r²SCAN gives queitite (Pb4Zn2Si3O15S) a m*_DOS (electrons) of 2.1 mₑ, a 300 K effective density of conduction-band states N_C of 7.6e+19 per cm³, an energy separation between the two lowest conduction bands of 0.14 eV, a hole effective mass of 2.2 mₑ, a DOS effective mass m*_DOS (holes) of 2.1 mₑ and an effective DOS N_v (T = 300 K) of 7.8e+19 per cm³.
r²SCAN+rVV10 predicts that ZnSrSb in C2/m has a m*_DOS (electrons) of 0.86 mₑ, a 300 K effective density of conduction-band states N_C of 2e+19 per cm³, an energy separation between the two lowest conduction bands of 0.21 eV, a hole effective mass of 0.45 mₑ, a DOS effective mass m*_DOS (holes) of 0.93 mₑ and an effective DOS N_v (T = 300 K) of 2.2e+19 per cm³.
r²SCAN+rVV10 gives C12H8FeMoN2O4 in P21/m a m*_DOS (electrons) of 8.2 mₑ, a 300 K effective density of conduction-band states N_C of 5.9e+20 per cm³, an energy separation to the next conduction band of the same spin of 0.00 eV, a spin splitting between the conduction band edges of 0.18 eV, a hole effective mass of 4.4 mₑ and a DOS effective mass m*_DOS (holes) of 3.2 mₑ.
r²SCAN gives K2LiOCl in P4/mmm a m*_DOS (electrons) of 0.47 mₑ, a 300 K effective density of conduction-band states N_C of 8.2e+18 per cm³, an energy separation between the two lowest conduction bands of 2.11 eV, a hole effective mass of 2.2 mₑ, a DOS effective mass m*_DOS (holes) of 5.6 mₑ and an effective DOS N_v (T = 300 K) of 3.3e+20 per cm³.
r²SCAN predicts that SrUO4 in Pbcm has a m*_DOS (electrons) of 21 mₑ, a 300 K effective density of conduction-band states N_C of 2.5e+21 per cm³, an energy separation between the two lowest conduction bands of 0.00 eV, a hole effective mass of 2.5 mₑ, a DOS effective mass m*_DOS (holes) of 3.1 mₑ and an effective DOS N_v (T = 300 K) of 1.4e+20 per cm³.
r²SCAN gives Bi3SbO7 in P-1 a m*_DOS (electrons) of 1.4 mₑ, a 300 K effective density of conduction-band states N_C of 4.2e+19 per cm³, an energy separation between the two lowest conduction bands of 0.37 eV, a hole effective mass of 3.4 mₑ, a DOS effective mass m*_DOS (holes) of 5.5 mₑ and an effective DOS N_v (T = 300 K) of 3.3e+20 per cm³.
r²SCAN predicts that Ho2SiO4Se in Pbcm has a m*_DOS (electrons) of 3.2 mₑ, a 300 K effective density of conduction-band states N_C of 1.5e+20 per cm³, an energy separation between the two lowest conduction bands of 0.01 eV, a hole effective mass of 0.94 mₑ, a DOS effective mass m*_DOS (holes) of 4.2 mₑ and an effective DOS N_v (T = 300 K) of 2.2e+20 per cm³.
r²SCAN gives Na3YbSi2O7 in P63/m a m*_DOS (electrons) of 17 mₑ, a 300 K effective density of conduction-band states N_C of 1.7e+21 per cm³, an energy separation to the next conduction band of the same spin of 0.00 eV, a DOS effective mass m*_DOS (holes) of 26 mₑ, an effective DOS N_v (T = 300 K) of 3.3e+21 per cm³ and an energy separation to the next valence band of the same spin of 0.00 eV.